gaseous IrF2, name: iridium difluoride by PBE0-D3(BJ)//ωB97X-D3(BJ) (remark: the doublet is spin-contaminated, so the true gap may differ much) → electronic energy of the doublet relative to the quartet 0.34 eV
gaseous TaCl(OH), name: chloro(hydroxo)tantalum by B2GP-PLYP-D3(BJ)//ωB97X-D3(BJ) (remark: the doublet is spin-contaminated, so the true gap may differ much; a ground state's spin is unsure) → electronic energy of the doublet relative to the quartet 0.04 eV
gaseous TaCl⁺, quartet, cation of: tantalum monochloride by ωB97M-V//ωB97X-D3(BJ) (remark: the doublet is spin-contaminated, so the true gap may differ much) → electronic energy of the doublet relative to the quartet 0.22 eV
gaseous TiF(NH3), name: amminefluorotitanium by r2SCAN-D4//ωB97X-D3(BJ) (remark: a ground state's spin is unsure) → electronic energy of the doublet relative to the quartet 0.23 eV